First-principles data

CH3N(C)CH2* → CH3NC* + CH2* on Ir(111) was studied in rev-vdW-DF2 (remark: this method missed its lab check; the barrier may be too low, as DFT didn't follow the whole path), where its ETS − EIS, with the adsorbed reactant as initial state equals 0.86 eV.
A Ga atom (bonded to 4 O; 3.32 Å from the defect) at interstitial H (charge -1; as H on metal; nearest metals Zn at 1.7 Å, In at 1.8 Å, Zn at 2.6 Å, Ga at 3.2 Å and Zn at 3.2 Å) in amorphous InGaZnO_x (In/Ga/Zn molar ratio 1/1/4) was studied in r2SCAN (remark: not checked against measurements; a learned potential made the glass; usually not the lowest form at this charge; without the cell's charged background, about 0.2 eV higher per unit of positive charge; with the core hole its sign may differ), where its Ga 1s binding energy shift in the initial-state approximation, relative to the Ga mean in the pristine film equals 0.13 eV and its Ga 1s binding energy shift in the initial-state approximation, relative to the same atom without the defect equals -0.14 eV.
An In atom (bonded to 5 O; 3.91 Å from the defect) at an O vacancy (charge 0; the missing O was bonded to 2 In and 2 Ga; nearest metals Ga at 1.5 Å, Ga at 1.7 Å, In at 2.3 Å, In at 2.4 Å and Ga at 3.4 Å) in amorphous InGaZnO_x (In/Ga/Zn molar ratio 4/1/1) was studied in LAK on r²SCAN geometries (remark: such values missed their lab check, which had only other elements; a learned potential made the glass; the structure isn't a minimum in HSE06), where its C_Q(¹¹⁵In) equals -235 MHz.
Within HISS, an As dopant on an O site in monoclinic hafnium dioxide (space group P21/c, no. 14) (O sublattice position coordinated by 3 Hf atoms, mean separation 2.08 Å, total spin magnetization 0 μB (charge state +7), 1 μB (charge state +6)) (remark: it has rearranged away from the named sites; one charge is never the lowest (negative U); an unsure charge correction) is found to have a mass-weighted lattice relaxation ΔQ between the +7 and +6 charge states of 6.56 amu^½ Å and a maximum atomic displacement between charge states +7 and +6 of 0.62 angstrom.